Computed values

At the RPBE level, a (10-10) slab of rhombohedral thallium bismuth telluride (TlBiTe2) (space group R-3m) (5.3 Å film) (remark: doubtful: the gap is so narrow that the bands may be crossed or inverted) shows a calculated band gap of 0.09 eV. At the PW91 level, the (001) surface of ZnP2 (space group P41212) (13.8 Å film) (remark: doubtful: it includes the strain energy of another functional's geometry) shows a surface formation energy of 0.51 J m-2.